| formula | space group | system | theory | remark | result |
|---|---|---|---|---|---|
| Cd2ZnS2Te | P3m1 | - | PET-OMAD-S (machine-learned potential) | - | lowest zone-center optical phonon frequency (negative if imaginary) 31.65 cm⁻¹ |
| YPb2SbO6 | C2/m | - | MACE-MPA-0 (machine-learned potential) | - | lowest zone-center optical phonon frequency (negative if imaginary) -34.12 cm⁻¹ |
| Nb4V3Mo2 | P-3m1 | - | PBEsol | - | lowest zone-center optical phonon frequency (negative if imaginary) 110.9 cm⁻¹ |
| ordered In0.5Ga0.5P0.5Sb0.5 | P3m1 | shear strain of +2.25% between the [0001] and [1-100] directions | r2SCAN | - | lowest zone-center optical phonon frequency (negative if imaginary) 47.36 cm⁻¹ |
| Sr2YNbO6 | C2/m | - | MACE-MPA-0+D3(BJ) (machine-learned potential) | - | lowest zone-center optical phonon frequency (negative if imaginary) 51.18 cm⁻¹ |
| TiSn2Se6 (titanium tin selenide) | C2/m | with the lattice vectors of ZrSn2Se6 | r2SCAN+D3(BJ) | - | lowest zone-center optical phonon frequency (negative if imaginary) -106.8 cm⁻¹ |
| AgAuCuSbTe4 | P222 | - | PBEsol | - | lowest zone-center optical phonon frequency (negative if imaginary) 42.60 cm⁻¹ |
| intermetallic VAu | P4/nmm | - | PBEsol | - | lowest zone-center optical phonon frequency (negative if imaginary) 100.1 cm⁻¹ |
| SrSnO3 (strontium tin oxide) | C2/m | - | r2SCAN | - | lowest zone-center optical phonon frequency (negative if imaginary) 59.79 cm⁻¹; direction-averaged optical dielectric constant 3.576; long-wavelength refractive index n∞ averaged over polarisation directions 1.891 |
| ordered CdSn0.5Si0.5P2 | I-4 | +2.4% (110) biaxial strain, out-of-plane dimension fixed | r2SCAN | - | lowest zone-center optical phonon frequency (negative if imaginary) 65.33 cm⁻¹ |
| MgHgPb2P4 | I-4 | - | PET-OMAD-S (machine-learned potential) | - | lowest zone-center optical phonon frequency (negative if imaginary) 42.25 cm⁻¹; mean phonon thermal conductivity κph at a temperature of 300 K 3.606 W m-1 K-1; phonon thermal conductivity perpendicular to the c-axis at 300 K 3.704 W m-1 K-1; κL along the c axis at 300 K 3.409 W m-1 K-1; Tr(κL)/3 at 300 K with zero isotopic mass variance 3.635 W m-1 K-1 |
| Ga2Al2BN5 | R3m | - | PBEsol | - | lowest zone-center optical phonon frequency (negative if imaginary) 104.2 cm⁻¹ |
| In2B2PSb3 | P3m1 | - | PET-MAD-S 1.6 (machine-learned potential) | - | lowest zone-center optical phonon frequency (negative if imaginary) 31.99 cm⁻¹ |
| intermetallic Pt5Au | P4/mmm | - | HSE06 | - | lowest zone-center optical phonon frequency (negative if imaginary) 52.57 cm⁻¹ |
| Se | C2/m | at 3 GPa | rVV10 | doubtful: it relaxed to a cell whose proportions differ from the given one's by over 8% | lowest zone-center optical phonon frequency (negative if imaginary) 32.34 cm⁻¹ |
| intermetallic Au2AgSn3In2 | C222 | with the lattice vectors of Au2Ni3AgIn2 | r2SCAN | - | lowest zone-center optical phonon frequency (negative if imaginary) 59.85 cm⁻¹ |